DFT results

We ran MACE-MPA-0 (machine-learned potential) on Cd<sub>4</sub>Mg<sub>2</sub>S<sub>5</sub>Se (space group Pmm2, No. 25) and found that its K<sub>0</sub> is 70 GPa.